Calculated properties

With DFT-PBEsol, we obtain for Al4CuMo3 (P4/mmm) a calculated E_gap of 0.00 eV.